LiAlSnS4 (I-4)
functional: HSE06
calculated minimum direct band gap: 3.71 eV

ZnBeTe2 (R3m)
functional: HSE06
calculated minimum direct band gap: 3.02 eV

MgAl3SiAs5 (C2221)
functional: HSE06
calculated minimum direct band gap: 2.17 eV

SiP4SeCl2 (P-1)
functional: HSE06
calculated minimum direct band gap: 1.16 eV
calculated SOC-corrected band gap: 1.16 eV